First-principles data

L11 PtCo by r²SCAN (remark: not the ground state; doubtful: it includes the strain energy of another functional's geometry) -> ΔE$_{f}$ -0.02 eV per atom [observed: PtCo (P4/mmm): formation enthalpy = -26.8 kJ/mol (ordered)]